Computed values

According to rev-vdW-DF2, substitutional Si at the Ir site 3.5 Å below the surface of Si-terminated IrSi(011) (b < a < c setting) (remark: this method missed its lab check on pure metals; a whole plane shifted sideways, so it may depend on the slab's size) has an E<sub>sub</sub> (Si replacing Ir, solid Si and Ir as references) of 1.32 eV.

At the harmonic transition-state theory on RPBE//rev-vdW-DF2 level, the surface reaction SiF<sub>4</sub>_ads → SiF<sub>3</sub>_ads + F_ads on single-crystal Ir(111) shows a lg(k<sub>rev</sub>/s⁻¹) at 300 °C, site-normalised, unit coverages of 6.9 and a log10 γ at 300 °C, γ = reaction probability per gas-surface collision of -16.4.

At the rev-vdW-DF2 level, atomic Cl adsorbed on Si-terminated CoSi2(111) precovered with 2.0 Co(Cp) per nm² (supercell area of 1.49 nm²) (remark: this method missed its lab check on clean surfaces; the clean surface's cell may differ in width) shows an E<sub>ads</sub> − E<sub>ads</sub>(clean surface), positive if weaker of -0.45 eV.

According to r2SCAN+rVV10, TiO<sub>2</sub> (anatase, 8 f.u.) with Ti partially replaced by 2 Ga and 1 W (lowest-energy configuration found, zero stress, space group Cm, ideal anatase axes with a ≤ b) (remark: not checked against measurements; includes local shifts around the defects) has an average a-axis polar displacement of titanium atoms of 0.000 Å, an average b-axis polar displacement of titanium atoms of 0.010 Å, a mean polar off-centring of titanium along the c axis of 0.026 Å and an ionic contribution to the polarization based on formal charges of 2.1 μC/cm2.

At the HSE06 level, interstitial O in a stack of amorphous HfO2 between TiN(111) electrodes with 5.2 more O per nm² (1.3 Å from the electrode's outer plane at interface 2, 8.6×10¹³ per cm²) (remark: one site in one model; the defect moves or rebonds away from this site; includes a wider rearrangement of the stack; run without spin; only its sign was checked against measurements) shows a shift in electron barrier height (positive if the EWF increases) of 0.41 eV.

At the HSE06 ΔSCF on r2SCAN+rVV10 geometries level, a C atom (in C13H17HfO; bonded to H, 2 C and Hf; C-C 1.45 to 1.46 Å, C-Hf 2.49 Å) of the adsorbed product of the step O-H* + Hf(MeCp)2Me(OMe) → O-Hf(MeCp)2(OMe)* + CH4 on hydroxylated α-Al2O3(0001), with 15.3 bridging OH per nm² (coverage 0.73 per nm²) (remark: not checked against measurements; the product may have lower forms) shows a core-level C 1s binding-energy shift (relative to C bonded to H, 2 C and Hf in gaseous Hf(MeCp)2Me(OMe), 1.42, 1.42 and 2.50 Å from its heavy neighbours) of -2.84 eV.

At the optB88-vdW//rev-vdW-DF2 level, the elementary step SiH<sub>2</sub>N(CH<sub>3</sub>)<sub>2</sub>* → SiHN(CH<sub>3</sub>)<sub>2</sub>* + H* on the Si-terminated (011) surface of MnP-type RhSi (axes b < a < c) (remark: not checked against measurements) shows a surface reaction energy ΔE, each adsorbate in its own cell of 0.02 eV.

At the r2SCAN+rVV10 level, a surface Ru atom (bonded to H and 9 Ru, and to C and Si of the adsorbate; 0.1 Å above the adsorbate-free surface's top heavy atom) beside reacted SiMe3Cl (split into C3H9Si (on Ru) and Cl (on Ru)) on bare Ru(0001) (coverage 0.99 per nm²) (remark: other products may be lower) shows a d_Ru-H of 2.05 Å, a minimum Ru–Ru bond length of 2.62 Å, a longest Ru–Ru bond of 2.76 Å, a substrate–adsorbate bond distance d(Ru–C) of 2.49 Å and a substrate–adsorbate bond distance d(Ru–Si) of 2.64 Å.

At the optB88-vdW//rev-vdW-DF2 level, Al(acac)(CH3) adsorbed on Al-terminated θ-CuAl2(001) (acac: acetylacetonate) (remark: the same calculation in rev-vdW-DF2 missed its lab check) shows an E<sub>form</sub> using solid Al and CH<sub>4</sub>, H<sub>2</sub>O and H<sub>2</sub> gases as references of 1.91 eV.

According to LAK ΔSCF on r2SCAN geometries, an In atom (with a share of the trapped electrons; neighbours O at 2.07, 2.28, 2.29 and 2.37 Å; nearest metal Zn at 2.73 Å; 2.83 Å from the defect) at interstitial H (charge -1; as a hydroxyl; nearest metals Zn at 2.4 Å, Ga at 2.4 Å, Ga at 2.5 Å, Ga at 2.6 Å and In at 2.7 Å) in low-density a-InGaZnO<sub>4</sub> model with ρ = 5.53 g·cm⁻³ (remark: not checked against measurements; a learned potential made the glass; metals trap two of the electrons, and in HSE06 such forms are almost never as stable as charge +1; includes a lasting rearrangement of the glass; without the cell's charged background, about 0.2 eV higher per unit of positive charge) has an In 3d XPS binding energy shift vs. the mean over In atoms in the defect-free film of -0.44 eV.

At the scalar-relativistic Hartree-Fock level, the zirconium–osmium neutral-atom pair in isolation (lowest-energy electronic solution found, vs. two non-interacting atoms) (remark: not checked against measurements) shows a V(r = 0.35 Å) of 10236.1 eV, a V(r = 0.4 Å) of 7034.4 eV, a V(r = 0.45 Å) of 4932.7 eV, a V(r = 0.5 Å) of 3480.6 eV, a V(r = 0.6 Å) of 1850.0 eV and a V(r = 0.7 Å) of 1063.3 eV.

According to r2SCAN on r2SCAN+rVV10 geometries, a surface O atom (bonded to 2 H and Zr; donating an H bond to S; 0.4 Å above the adsorbate-free surface's top heavy atom) beside reacted PhSH (split into C6H5S (on Zr) and H (on O)) on surface-hydroxylated m-ZrO<sub>2</sub>(-111) (4.5 OH_br/nm²) (coverage = 0.75/nm2) (remark: other products may be lower) has a ground-state q<sub>Bader</sub>(O) of -1.33 e and a Bader charge on core-ionised O, counting the hole's positive charge of -0.87 e.

According to r2SCAN+rVV10, chlorine adatom on a clean nickel (100) surface (adsorbate loading of 1.04 per nm²) has a shortest interfacial Cl-Ni bond, adsorbate Cl to substrate Ni of 2.37 Å.

At the LDA on r2SCAN+rVV10 geometries level, an unsupported (100) nanosheet comprising 12 cationic layers of antipolar Pbca-HfO<sub>2</sub> (clean slab, indexed to a 10.0 × 5.2 × 5.0 Å bulk cell) (remark: not checked against measurements) shows a surface energy σ (mean of both faces) of 2.16 J/m^2, an energy difference E − E<sub>m</sub> (m: bulk monoclinic P21/c phase) of 324.8 meV per cation, a parent bulk phase energy with the monoclinic (P21/c) bulk set to zero of 28.9 meV per cation and a magnitude of the vacuum potential step across the slab of 0.00 eV.

According to r2SCAN+rVV10, hydroxylated β-Ga<sub>2</sub>O<sub>3</sub>(010) (5.8 terminal and 5.8 bridging OH/nm²) after adsorption of 1.5 HF/nm² (1.37 nm² supercell) has an average Bader charge on added F atoms coordinated to 1 Ga of -0.79 e and an average F-Ga distance for added F with 1 bonded Ga neighbors of 1.855 Å.

According to RPBE on r2SCAN geometries, an extra Zn atom in amorphous W2N (relaxed from the largest voids, mean over sites) (remark: not checked against measurements; a learned potential made the glass) has a formation energy in the Zn-rich limit (bulk Zn reference) of 0.60 eV.

According to r²SCAN, C11b-WSi<sub>2</sub> (114)[1-10] STGB with interstitial H (Γ = 1/0.82 atoms/nm²) (remark: not checked against measurements) has a segregation energy at the most stable site, relative to an interstitial site in bulk WSi<sub>2</sub> (negative = favourable) of -1.04 eV.

At the r2SCAN-D4//ωB97X-D3(BJ) level, the gas-phase reaction HfCpCl3 + SiCl(OSiH3)3 → HfCl4 + Si(OSiH3)3(cyclo[CHCHCHCHCH]) (second reactant: a molecular model of a chloride; surface modeled: silica) (remark: not checked against measurements) shows a 298 K reaction enthalpy of 78.2 kJ mol⁻¹.

According to r2SCAN-D4/SMD//B3LYP-D4, the reaction of HF(aq) with the low-k SiOCH model cluster SiF<sub>3</sub>-CH<sub>3</sub> that cleaves the Si–C bond (explicit solvation by 3 further H2O, 1 mol dm⁻³ etchant, by an associative mechanism) (remark: this method missed its lab check) has an activation free energy at 25 °C (largest rise from the reactants or any earlier minimum) of 124.7 kJ mol⁻¹ and a log10 of the Eyring rate constant per bond (s⁻¹) at 25 °C and 1 M etchant of -9.0.

At the r²SCAN level, an In atom (neighbours O at 2.06, 2.16, 2.16, 2.18 and 2.28 Å; nearest metal Ga at 3.16 Å; 2.3 Å from the defect) at an O vacancy (charge +2; the missing O was bonded to 2 In, 1 Ga and 1 Zn; nearest metals In at 2.1 Å, In at 2.3 Å, Ga at 2.4 Å, Zn at 2.9 Å and Ga at 3.3 Å) in amorphous In-Ga-Zn oxide (In:Ga:Zn = 3:1:2) (remark: such values missed their lab check, which had only other elements; a learned potential made the glass; includes a lasting rearrangement of the glass) shows a ¹¹⁵In NMR quadrupolar coupling parameter C_Q of 409 MHz and an EFG asymmetry parameter η of 0.32.

At the PBEsol at r2SCAN's lattice level, Al on In's site next to C on O's site in bixbyite In2O3 (Ia-3) (charge +4, C1 symmetry, local vibrational mode: the 2nd highest of 7 found about its light atoms, mainly a stretch of O-C) (remark: its lab check passed, but had no case like this; further local modes may be missing) shows a harmonic wavenumber of 1397 cm-1.

At the optB88-vdW//rev-vdW-DF2 level, the reaction MoI4* + Si* → MoI3* + SiI* on Si-terminated Mo3Si(110) (remark: this method puts whole depositions too far uphill) shows a surface reaction energy ΔE, each adsorbate in its own cell of -0.47 eV.

According to rev-vdW-DF2, CF<sub>3</sub>C(O)O on the (111) surface of rhodium has a nearest-neighbour O_ads–Rh_surf distance of 2.10 Å, an oxygen–carbon bond length in the adsorbate of 1.26 Å, an internal C-C bond length of the adsorbate of 1.55 Å and a longest C-F bond length in the adsorbate of 1.35 Å.

According to r2SCAN+rVV10, a surface Si atom (bonded to 3 N, and to C of the adsorbate; 0.3 Å below the adsorbate-free surface's top heavy atom) beside intact adsorbed acetylacetone (enol) on pristine (0001) facet of β-phase Si<sub>3</sub>N<sub>4</sub> (coverage = 0.67/nm2) (remark: the surface is metastable, as it has a lower form; at best metastable, as a reacted form is lower) has a smallest bond length d(Si–N) of 1.63 Å, a largest bond length d(Si–N) of 1.83 Å and a substrate–adsorbate bond distance d(Si–C) of 2.00 Å.